{"formula": "a single Ag adatom at a B step (with a triangular microfacet) of Hf(0001)", "xc": "RPBE", "remark": "the same calculation in r2SCAN+rVV10 missed its lab check on metal adatoms", "step-foot adsorption energy, E_ads = E(slab+atom) − E(slab) − E(atom) [eV]": -2.753}